Relaxed structures from a DFT study of an adlayer of dmbd on Al/Ru-terminated RuAl(110)

They can include metastable forms and reference structures, such as a clean host or a free molecule. Learned potentials proposed many of the starting structures, and made any amorphous part.

A slab (Al56C30H50Ru56), relaxed in rev-vdW-DF2 with the first 56 atoms held:
192
Lattice="14.6617 0 0 -4.8872 12.0953 0 0 0 25" pbc="T T F"
Al 3.665 0 6
Al 10.996 0 6
Ru 1.222 0.864 6
Ru 8.553 0.864 6
Al 6.109 1.728 6
Al 13.44 1.728 6
Ru 3.665 2.592 6
Ru 10.996 2.592 6
Al 1.222 3.456 6
Al 8.553 3.456 6
Ru -1.222 4.32 6
Ru 6.109 4.32 6
Al 3.665 5.184 6
Al 10.996 5.184 6
Ru 1.222 6.048 6
Ru 8.553 6.048 6
Al -1.222 6.912 6
Al 6.109 6.912 6
Ru 3.665 7.776 6
Ru 10.996 7.776 6
Al 1.222 8.639 6
Al 8.553 8.639 6
Ru -1.222 9.503 6
Ru 6.109 9.503 6
Al -3.665 10.367 6
Al 3.665 10.367 6
Ru 1.222 11.231 6
Ru 8.553 11.231 6
Al 0 0 8.116
Al 7.331 0 8.116
Ru 4.887 0.864 8.116
Ru 12.218 0.864 8.116
Al 2.444 1.728 8.116
Al 9.774 1.728 8.116
Ru 0 2.592 8.116
Ru 7.331 2.592 8.116
Al 4.887 3.456 8.116
Al 12.218 3.456 8.116
Ru 2.444 4.32 8.116
Ru 9.774 4.32 8.116
Al 0 5.184 8.116
Al 7.331 5.184 8.116
Ru -2.444 6.048 8.116
Ru 4.887 6.048 8.116
Al 2.444 6.912 8.116
Al 9.774 6.912 8.116
Ru 0 7.776 8.116
Ru 7.331 7.776 8.116
Al -2.444 8.639 8.116
Al 4.887 8.639 8.116
Ru 2.444 9.503 8.116
Ru 9.774 9.503 8.116
Al 0 10.367 8.116
Al 7.331 10.367 8.116
Ru -2.444 11.231 8.116
Ru 4.887 11.231 8.116
Al 3.683 0.001 10.227
Ru 1.219 0.855 10.178
Ru 8.518 0.856 10.165
Al 13.438 1.724 10.248
Ru 3.678 2.594 10.248
Ru 11.02 2.594 10.189
Al 1.244 3.457 10.242
Al 8.564 3.48 10.237
Ru -1.211 4.323 10.184
Ru 6.102 4.314 10.223
Al 3.671 5.187 10.216
Al 10.977 5.183 10.229
Ru 1.219 6.034 10.197
Ru 8.541 6.058 10.203
Al -1.233 6.928 10.211
Al 6.086 6.894 10.241
Ru 3.665 7.773 10.203
Ru 10.981 7.774 10.236
Al 1.213 8.648 10.223
Al 8.57 8.653 10.243
Ru -1.236 9.512 10.189
Ru 6.113 9.502 10.207
Al -3.687 10.361 10.249
Al 3.678 10.374 10.216
Ru 1.23 11.232 10.239
Al 6.091 1.728 10.272
Ru 8.55 11.233 10.259
Al 6.101 12.086 10.258
Al 9.779 1.668 12.091
Al 2.436 1.693 12.189
Al 2.376 6.947 12.198
Al 0.054 10.296 12.248
Al 7.271 10.452 12.25
Al 0.034 0.003 12.275
Al 7.283 0.057 12.286
Ru 0.065 2.624 12.344
Ru 7.385 2.648 12.341
Al 4.913 3.441 12.302
Al 12.23 3.527 12.255
Al 0.007 5.184 12.267
Al 7.295 5.245 12.271
Ru -2.428 6.078 12.324
Al 9.82 6.8 12.27
Ru -0.064 7.769 12.32
Ru 7.387 7.784 12.337
Al 4.943 8.618 12.279
Al -2.482 8.687 12.273
Ru -2.369 11.224 12.339
Ru 2.52 9.519 12.369
Ru 4.838 11.29 12.442
Ru 12.224 0.971 12.499
Ru 9.729 4.208 12.508
Ru 2.413 4.283 12.543
Ru 4.786 6.035 12.492
Ru 9.738 9.535 12.829
Ru 4.844 0.876 12.879
H 13.112 0.99 14.033
C -0.687 6.168 14
H 0.106 2.885 14.118
H -0.404 7.297 14.139
H 2.57 8.806 14.086
C 10.856 1.576 14.221
H 8.165 2.391 14.175
C 8.882 3.277 14.243
C 1.111 3.566 14.187
C 3.316 6.1 14.161
H -1.82 6.231 14.207
H 7.289 7.972 14.195
C 8.022 8.879 14.167
H -2.311 11.299 14.235
C 3.235 0.142 14.26
C 9.889 0.425 14.251
H 2.419 6.729 14.341
C 3.693 9.134 14.278
C 10.303 2.998 14.395
H 1.806 2.838 14.64
H 3.135 5.12 14.631
C 4.562 6.738 14.63
H 7.493 9.735 14.617
C 9.732 10.915 14.613
H 8.931 0.689 14.705
C 4.915 2.232 14.668
H 2.68 0.959 14.751
C 12.193 1.273 14.798
H 5.635 3.039 14.824
C 9.301 8.54 14.784
H 3.753 10.112 14.761
H 8.691 11.159 14.833
H 5.454 11.672 14.797
H -4.264 11.758 14.822
C -0.348 11.923 14.835
H 3.894 2.525 14.935
H 8.471 4.02 14.94
C 4.53 8.177 14.903
H -0.569 9.767 14.906
H 8.912 6.422 14.96
C 10.198 9.617 15.018
C 5.398 0.935 15.057
H 12.062 4.053 15.201
H 12.685 2.117 15.294
C 0.753 4.506 15.313
H 5.31 4.838 15.319
C -0.1 5.563 15.253
H 10.601 6.87 15.264
H 1.065 10.329 15.277
C 9.559 7.196 15.398
H -2.555 8.629 15.405
C 0 10.57 15.393
H 12.17 0.401 15.469
C 11.013 3.828 15.454
H 6.49 6.145 15.493
H 2.373 11.997 15.532
H 10.503 4.789 15.576
C 5.42 5.899 15.564
H 7.281 1.668 15.824
C -3.22 9.393 15.834
C 6.66 0.765 15.853
H 5.449 9.776 16.045
H -2.652 10.32 15.961
H 6.351 8.24 16.129
C 5.347 8.682 16.068
H 11.003 3.3 16.429
H 2.505 3.897 16.412
C -0.524 6.337 16.484
H -1.615 6.501 16.458
H -0.062 7.343 16.497
H 9.355 7.251 16.485
H -0.237 10.555 16.474
C 1.438 4.106 16.603
H 5.111 6.033 16.619
H -3.511 9.047 16.843
H 6.385 0.592 16.91
H 1.01 3.171 17.008
H 4.835 8.418 17.013
H 1.394 4.871 17.386
H -0.292 5.842 17.434

A slab (Al56C30H50Ru56), relaxed in rev-vdW-DF2 with the first 56 atoms held:
192
Lattice="14.6617 0 0 -4.8872 12.0953 0 0 0 25" pbc="T T F"
Al 3.665 0 6
Al 10.996 0 6
Ru 1.222 0.864 6
Ru 8.553 0.864 6
Al 6.109 1.728 6
Al 13.44 1.728 6
Ru 3.665 2.592 6
Ru 10.996 2.592 6
Al 1.222 3.456 6
Al 8.553 3.456 6
Ru -1.222 4.32 6
Ru 6.109 4.32 6
Al 3.665 5.184 6
Al 10.996 5.184 6
Ru 1.222 6.048 6
Ru 8.553 6.048 6
Al -1.222 6.912 6
Al 6.109 6.912 6
Ru 3.665 7.776 6
Ru 10.996 7.776 6
Al 1.222 8.639 6
Al 8.553 8.639 6
Ru -1.222 9.503 6
Ru 6.109 9.503 6
Al -3.665 10.367 6
Al 3.665 10.367 6
Ru 1.222 11.231 6
Ru 8.553 11.231 6
Al 0 0 8.116
Al 7.331 0 8.116
Ru 4.887 0.864 8.116
Ru 12.218 0.864 8.116
Al 2.444 1.728 8.116
Al 9.774 1.728 8.116
Ru 0 2.592 8.116
Ru 7.331 2.592 8.116
Al 4.887 3.456 8.116
Al 12.218 3.456 8.116
Ru 2.444 4.32 8.116
Ru 9.774 4.32 8.116
Al 0 5.184 8.116
Al 7.331 5.184 8.116
Ru -2.444 6.048 8.116
Ru 4.887 6.048 8.116
Al 2.444 6.912 8.116
Al 9.774 6.912 8.116
Ru 0 7.776 8.116
Ru 7.331 7.776 8.116
Al -2.444 8.639 8.116
Al 4.887 8.639 8.116
Ru 2.444 9.503 8.116
Ru 9.774 9.503 8.116
Al 0 10.367 8.116
Al 7.331 10.367 8.116
Ru -2.444 11.231 8.116
Ru 4.887 11.231 8.116
Al 3.687 0 10.233
Ru 1.234 0.864 10.165
Ru 8.534 0.868 10.171
Al 13.438 1.722 10.24
Ru 3.687 2.593 10.245
Ru 11.003 2.605 10.215
Al 1.246 3.459 10.243
Al 8.571 3.471 10.245
Ru -1.205 4.327 10.187
Ru 6.105 4.307 10.213
Al 3.674 5.187 10.216
Ru 1.22 6.038 10.197
Ru 8.553 6.041 10.208
Al -1.241 6.931 10.211
Ru 3.667 7.774 10.201
Ru 10.97 7.784 10.248
Al 8.553 8.649 10.245
Al 1.211 8.65 10.221
Ru -1.242 9.519 10.191
Ru 6.107 9.481 10.179
Al 3.661 10.361 10.2
Ru 1.23 11.23 10.244
Ru 8.559 11.232 10.244
Al 6.111 12.09 10.219
Al 6.098 1.718 10.261
Al 10.986 5.179 10.253
Al 6.092 6.888 10.251
Al -3.694 10.365 10.259
Al 0.032 0.08 12.228
Al 2.453 1.711 12.188
Al 9.768 1.667 12.196
Al 7.28 5.243 12.246
Al 2.381 6.947 12.198
Al 7.264 10.388 12.225
Ru 4.85 11.189 12.246
Al 7.324 0.042 12.282
Ru 7.401 2.618 12.336
Al 4.918 3.437 12.307
Al 12.26 3.489 12.262
Al 0.018 5.184 12.264
Ru -2.426 6.086 12.325
Al 9.809 6.822 12.253
Ru -0.065 7.776 12.31
Ru 7.348 7.792 12.33
Al 4.924 8.597 12.303
Al -2.486 8.706 12.274
Al 0.033 10.303 12.251
Ru 12.129 0.911 12.376
Ru 0.06 2.626 12.363
Ru 2.491 9.505 12.39
Ru -2.393 11.261 12.366
Ru 2.429 4.277 12.532
Ru 4.783 6.021 12.496
Ru 9.759 4.294 12.652
Ru 9.675 9.595 12.75
Ru 4.876 0.86 12.856
C -0.583 6.178 14.008
H 0.143 2.863 14.142
H -0.372 7.316 14.142
C 3.26 0.159 14.244
C 10.794 1.719 14.167
H 8.037 2.528 14.213
C 1.157 3.531 14.191
C 8.339 3.632 14.233
C 3.322 6.119 14.174
H -1.713 6.174 14.217
C 9.039 7.958 14.197
H 2.569 8.838 14.151
H -2.333 11.336 14.244
H 2.426 6.754 14.335
C 3.697 9.146 14.276
C 8.31 10.617 14.304
H 9.826 1.245 14.431
H 9.393 6.927 14.358
H 7.938 8.012 14.418
H 8.094 11.697 14.377
H 1.838 2.788 14.64
C 10.807 3.164 14.561
C 4.565 6.755 14.636
H 7.438 10.018 14.602
H 2.736 0.991 14.739
H 11.566 1.151 14.718
C 4.999 2.187 14.67
H 7.548 4.243 14.683
H 3.136 5.148 14.653
H 3.813 10.143 14.715
H 5.722 2.988 14.831
C 9.631 3.942 14.813
C -0.33 11.894 14.811
H 12.935 3.047 14.938
C 4.569 8.198 14.868
C 9.94 8.894 14.856
H -0.673 9.756 14.917
C 9.582 10.266 14.892
C 5.466 0.872 15.018
H 3.984 2.481 14.957
H 11.502 7.444 15.104
C 0.066 5.603 15.246
H 0.46 0.191 15.297
C 0.861 4.503 15.305
H 0.986 10.228 15.316
H 2.48 11.923 15.285
C 12.043 3.538 15.352
H 12.236 4.614 15.392
H 5.3 4.86 15.354
C -0.065 10.536 15.399
H 6.49 6.17 15.495
C 5.421 5.926 15.577
C 11.144 8.367 15.584
H -2.685 9.082 15.593
C 6.77 0.634 15.736
H 7.382 1.543 15.772
H 6.525 8.324 15.844
C -4.393 11.286 15.758
C 9.65 4.975 15.918
H 8.741 5.593 15.899
H 10.521 5.639 15.876
C 5.507 8.733 15.922
H 5.57 9.829 15.88
H -3.351 11.041 15.997
H 11.916 3.173 16.391
H 2.601 3.805 16.377
H 0.325 7.407 16.423
C -0.234 6.452 16.465
H -1.302 6.725 16.477
H -0.328 10.565 16.475
C 1.558 4.096 16.588
H 5.121 6.084 16.632
H 10.886 8.131 16.634
H 9.716 11.347 16.713
H 6.554 0.342 16.78
H 9.679 4.462 16.898
H 5.141 8.455 16.928
H 1.075 3.206 17.032
H 1.592 4.883 17.349
H -0.011 5.968 17.422

A slab (Al56C30H50Ru56), relaxed in rev-vdW-DF2 with the first 56 atoms held:
192
Lattice="14.6617 0 0 -4.8872 12.0953 0 0 0 25" pbc="T T F"
Al 3.665 0 6
Al 10.996 0 6
Ru 1.222 0.864 6
Ru 8.553 0.864 6
Al 6.109 1.728 6
Al 13.44 1.728 6
Ru 3.665 2.592 6
Ru 10.996 2.592 6
Al 1.222 3.456 6
Al 8.553 3.456 6
Ru -1.222 4.32 6
Ru 6.109 4.32 6
Al 3.665 5.184 6
Al 10.996 5.184 6
Ru 1.222 6.048 6
Ru 8.553 6.048 6
Al -1.222 6.912 6
Al 6.109 6.912 6
Ru 3.665 7.776 6
Ru 10.996 7.776 6
Al 1.222 8.639 6
Al 8.553 8.639 6
Ru -1.222 9.503 6
Ru 6.109 9.503 6
Al -3.665 10.367 6
Al 3.665 10.367 6
Ru 1.222 11.231 6
Ru 8.553 11.231 6
Al 0 0 8.116
Al 7.331 0 8.116
Ru 4.887 0.864 8.116
Ru 12.218 0.864 8.116
Al 2.444 1.728 8.116
Al 9.774 1.728 8.116
Ru 0 2.592 8.116
Ru 7.331 2.592 8.116
Al 4.887 3.456 8.116
Al 12.218 3.456 8.116
Ru 2.444 4.32 8.116
Ru 9.774 4.32 8.116
Al 0 5.184 8.116
Al 7.331 5.184 8.116
Ru -2.444 6.048 8.116
Ru 4.887 6.048 8.116
Al 2.444 6.912 8.116
Al 9.774 6.912 8.116
Ru 0 7.776 8.116
Ru 7.331 7.776 8.116
Al -2.444 8.639 8.116
Al 4.887 8.639 8.116
Ru 2.444 9.503 8.116
Ru 9.774 9.503 8.116
Al 0 10.367 8.116
Al 7.331 10.367 8.116
Ru -2.444 11.231 8.116
Ru 4.887 11.231 8.116
Al 11.002 0.022 10.244
Ru 1.205 0.854 10.197
Ru 8.542 0.878 10.175
Al 6.093 1.722 10.244
Ru 3.669 2.578 10.249
Ru 11.011 2.592 10.206
Al 1.252 3.45 10.242
Al 8.54 3.482 10.219
Ru -1.201 4.323 10.183
Ru 6.098 4.335 10.207
Al 3.66 5.187 10.21
Al 10.977 5.172 10.232
Ru 1.216 6.038 10.19
Ru 8.525 6.059 10.201
Al -1.226 6.923 10.209
Ru 3.675 7.783 10.205
Ru 10.993 7.759 10.2
Al 8.563 8.639 10.236
Al 1.229 8.663 10.227
Ru -1.211 9.525 10.189
Ru 6.098 9.513 10.189
Al -3.677 10.351 10.233
Al 3.672 10.377 10.245
Ru 8.558 11.232 10.244
Al 13.432 1.722 10.254
Al 6.091 6.913 10.262
Ru 1.228 11.234 10.253
Al -1.215 12.09 10.272
Al 2.47 1.63 12.248
Al 9.705 1.76 12.196
Al 4.865 3.487 12.238
Al 9.826 6.791 12.228
Al 2.386 6.93 12.185
Al -2.425 8.601 12.197
Al 7.351 10.382 12.202
Al 2.491 12.07 12.243
Al 14.604 0.056 12.284
Ru 0.076 2.617 12.338
Al 12.258 3.464 12.253
Al 0.021 5.2 12.266
Al 7.3 5.215 12.296
Ru -2.405 6.033 12.331
Ru -0.031 7.792 12.311
Al 4.932 8.655 12.318
Al -0.012 10.358 12.321
Ru -2.508 11.142 12.344
Ru 4.954 11.315 12.345
Ru 7.231 2.6 12.359
Ru 9.737 4.235 12.357
Ru 7.384 7.806 12.353
Ru 2.498 9.483 12.42
Ru 2.413 4.269 12.549
Ru 4.787 6.04 12.473
Ru 12.202 0.881 12.658
Ru 9.813 9.389 12.672
Ru 4.862 0.834 12.838
C -0.622 6.231 14.004
C 10.105 2.752 14.147
H -0.009 3.066 14.078
C 3.276 6.052 14.096
H -0.427 7.375 14.122
H 2.546 8.738 14.149
C 1.065 3.608 14.192
H -1.755 6.225 14.217
H 7.332 8.335 14.238
C 8.196 9.091 14.165
C 6.194 2.19 14.263
H 7.282 2.531 14.348
H 2.394 6.694 14.305
C 3.672 9.027 14.335
C -4.075 10.709 14.261
H -3.05 11.184 14.329
C 6.138 11.94 14.289
H 5.011 12.063 14.272
H 9.344 2.025 14.483
H 3.069 5.049 14.519
C 3.602 1.384 14.606
C 11.469 2.315 14.562
H 1.669 2.814 14.64
H 9.82 3.728 14.598
C 4.525 6.629 14.626
H 7.859 10.038 14.605
H 5.55 2.964 14.697
C 9.428 8.538 14.718
H 9.839 11.398 14.675
C 5.97 0.858 14.805
C 11.809 0.948 14.815
H 2.575 1.056 14.805
H 3.741 2.447 14.831
C 10.607 9.332 14.751
H 3.773 10.009 14.798
H 6.4 10.995 14.768
H 12.068 4.365 14.907
C 4.51 8.058 14.932
H -1.906 9.174 14.931
H 8.056 0.309 14.99
C 4.622 0.456 15.012
H 10.232 6.516 15.049
H 8.473 6.65 15.147
C 0.814 4.58 15.312
H 5.175 4.689 15.301
C 0.038 5.692 15.25
H -2.774 7.673 15.296
C 7.082 0.069 15.436
C 12.203 3.37 15.359
C 9.41 7.175 15.372
C -2.818 8.763 15.384
H -0.083 10.414 15.438
H 2.04 11.081 15.357
H 13.275 3.189 15.479
H 6.409 5.937 15.51
C 5.328 5.743 15.561
H 13.802 1.151 15.693
C -0.572 11.323 15.823
C 12.845 0.64 15.876
H -1.651 11.146 15.871
H 8.153 11.656 15.941
H 6.389 8.117 16.062
C 5.371 8.532 16.078
H 5.44 9.628 16.105
H -0.016 7.61 16.252
H 11.75 3.403 16.37
H 2.535 3.795 16.355
H 7.133 0.329 16.511
C -0.257 6.551 16.459
H 9.492 7.305 16.467
H -2.808 9.013 16.462
C 1.515 4.147 16.583
H 5.007 5.878 16.613
H -1.337 6.519 16.688
H 12.48 0.966 16.868
H -0.218 11.479 16.858
H 0.992 3.29 17.046
H 4.923 8.208 17.036
H 1.605 4.935 17.338
H 0.274 6.254 17.369

A slab (Al56C42H70Ru56), relaxed in rev-vdW-DF2 with the first 56 atoms held:
224
Lattice="14.6617 0 0 -4.8872 12.0953 0 0 0 25" pbc="T T F"
Al 3.665 0 6
Al 10.996 0 6
Ru 1.222 0.864 6
Ru 8.553 0.864 6
Al 6.109 1.728 6
Al 13.44 1.728 6
Ru 3.665 2.592 6
Ru 10.996 2.592 6
Al 1.222 3.456 6
Al 8.553 3.456 6
Ru -1.222 4.32 6
Ru 6.109 4.32 6
Al 3.665 5.184 6
Al 10.996 5.184 6
Ru 1.222 6.048 6
Ru 8.553 6.048 6
Al -1.222 6.912 6
Al 6.109 6.912 6
Ru 3.665 7.776 6
Ru 10.996 7.776 6
Al 1.222 8.639 6
Al 8.553 8.639 6
Ru -1.222 9.503 6
Ru 6.109 9.503 6
Al -3.665 10.367 6
Al 3.665 10.367 6
Ru 1.222 11.231 6
Ru 8.553 11.231 6
Al 0 0 8.116
Al 7.331 0 8.116
Ru 4.887 0.864 8.116
Ru 12.218 0.864 8.116
Al 2.444 1.728 8.116
Al 9.774 1.728 8.116
Ru 0 2.592 8.116
Ru 7.331 2.592 8.116
Al 4.887 3.456 8.116
Al 12.218 3.456 8.116
Ru 2.444 4.32 8.116
Ru 9.774 4.32 8.116
Al 0 5.184 8.116
Al 7.331 5.184 8.116
Ru -2.444 6.048 8.116
Ru 4.887 6.048 8.116
Al 2.444 6.912 8.116
Al 9.774 6.912 8.116
Ru 0 7.776 8.116
Ru 7.331 7.776 8.116
Al -2.444 8.639 8.116
Al 4.887 8.639 8.116
Ru 2.444 9.503 8.116
Ru 9.774 9.503 8.116
Al 0 10.367 8.116
Al 7.331 10.367 8.116
Ru -2.444 11.231 8.116
Ru 4.887 11.231 8.116
Ru 1.218 0.87 10.201
Ru 8.526 0.886 10.222
Al 6.08 1.721 10.23
Al 13.477 1.767 10.223
Ru 3.641 2.591 10.175
Ru 10.996 2.585 10.214
Ru 6.116 4.337 10.217
Ru -1.234 4.362 10.206
Al 3.656 5.181 10.229
Ru 8.556 6.037 10.191
Ru 1.209 6.052 10.225
Ru 3.666 7.77 10.211
Ru 10.984 7.792 10.225
Al 8.518 8.621 10.188
Ru -1.219 9.501 10.206
Ru 6.105 9.507 10.194
Al -3.643 10.382 10.21
Al 3.681 10.381 10.245
Ru 1.229 11.222 10.204
Ru 8.552 11.245 10.238
Al -1.224 12.089 10.247
Al 1.207 3.465 10.259
Al 8.557 3.466 10.252
Al 10.991 5.187 10.276
Al -1.213 6.934 10.265
Al 6.135 6.929 10.259
Al 1.227 8.628 10.265
Al 6.07 12.091 10.251
Al 2.468 1.7 12.233
Al 4.81 3.474 12.173
Al 12.268 3.464 12.218
Al 9.715 6.903 12.225
Al 4.895 8.665 12.228
Al -0.029 10.402 12.206
Al 0.051 0.069 12.296
Ru 12.293 0.835 12.316
Al 9.753 1.769 12.279
Al 7.379 5.197 12.289
Al -0.049 5.263 12.255
Al 2.461 6.838 12.275
Al -2.44 8.602 12.262
Ru 9.722 9.496 12.292
Al 7.26 10.399 12.252
Al 2.415 12.047 12.291
Ru 4.891 0.858 12.411
Ru 7.292 2.563 12.357
Ru 4.964 6.026 12.375
Ru 2.513 9.436 12.435
Ru -2.532 11.21 12.386
Ru 0.066 2.651 12.467
Ru 2.431 4.269 12.46
Ru 9.814 4.344 12.499
Ru 12.184 6.056 12.487
Ru 7.332 7.843 12.455
Ru 0.075 7.874 12.514
Ru 4.878 11.314 12.469
H 6.223 2.918 13.89
H 11.844 1.503 14.022
H 4.614 1.559 14.091
H 4.522 6.592 14.063
C -0.502 3.764 14.21
C -0.4 9.271 14.161
H -0.107 10.34 14.222
H -0.463 4.87 14.268
C 11.607 7.108 14.304
H 10.652 7.638 14.282
H 5.426 8.549 14.327
C -3.366 11.908 14.315
H 0.457 0.148 14.36
C 12.498 0.641 14.442
H 9.904 1.335 14.405
C 2.071 5.077 14.433
C 2.323 10.233 14.424
H 8.921 10.523 14.427
C 9.605 0.276 14.462
C 10.271 3.597 14.513
C 10.256 5.021 14.539
C 5.234 5.726 14.455
C 6.509 8.372 14.503
C 9.543 9.605 14.484
H 1.551 10.991 14.546
C 5.046 0.591 14.592
H 2.075 0.719 14.579
C 7.137 2.736 14.569
C 1.968 3.663 14.61
H 1.177 5.689 14.554
C 11.581 5.714 14.625
C 2.016 8.859 14.635
H -1.388 9.214 14.627
C 0.626 3.029 14.691
H 11.235 3.103 14.673
H 13.207 3.463 14.652
H 4.663 4.838 14.713
C 0.616 8.369 14.652
H 8.558 0.279 14.779
H 13.467 1.016 14.753
H 7.703 3.63 14.806
H -2.313 7.706 14.832
H 8.895 8.786 14.8
H 6.925 9.348 14.791
H 3.278 10.539 14.828
H 2.946 5.523 14.901
H -0.633 11.985 14.855
H 9.462 3.067 15.012
H 9.032 6.737 15.079
H 4.049 3.31 15.19
H 8.21 5.205 15.271
C 9.186 5.69 15.365
H 4.01 8.48 15.395
C 10.643 9.794 15.435
C -3.19 10.883 15.368
C 5.588 11.7 15.415
C 6.961 11.972 15.448
H 2.997 1.938 15.498
C 3.033 3.031 15.488
C 5.936 0.84 15.649
C 5.986 6.18 15.577
H 2.936 7.077 15.57
C 6.627 7.413 15.595
C 2.979 8.167 15.578
C 6.895 1.895 15.655
C 12.32 5.304 15.903
H -1.27 5.512 15.91
H -0.84 7.374 15.908
C 0.225 7.612 15.909
C 0.377 2.282 16.001
H -0.684 2.051 16.143
H 0.788 6.69 16.102
H 0.957 1.367 16.164
H 12.181 4.244 16.152
H 9.484 5.661 16.433
H 3.103 0.044 16.459
H 2.896 3.368 16.534
H 10.189 7.952 16.495
H 3.9 10.908 16.54
H 8.849 11.655 16.475
H 5.51 4.345 16.629
H 2.731 8.485 16.61
C 10.722 8.896 16.647
H 5.36 9.901 16.634
C 4.994 10.938 16.574
H 0.46 11.107 16.65
C -2.298 11.177 16.55
H 11.876 5.883 16.735
H 7.961 8.71 16.694
H -1.535 10.399 16.716
C 7.77 11.615 16.674
H 0.646 2.981 16.817
C 5.954 5.329 16.828
H 0.403 8.276 16.779
C 7.683 2.142 16.923
H 8.263 3.071 16.853
C 7.307 7.849 16.864
H -2.903 8.659 16.935
C 0.975 12.049 16.872
H 8.395 1.324 17.126
H 7.535 10.617 17.061
H 6.955 5.16 17.253
H 7.897 7.053 17.338
H 1.976 11.798 17.253
H 12.442 0.231 17.495
H 10.263 9.393 17.524
H -2.897 11.217 17.479
H 5.28 11.424 17.524
H 5.356 5.815 17.62
H 6.545 8.151 17.608
H 5.322 0.444 17.703
H 7.026 2.218 17.805
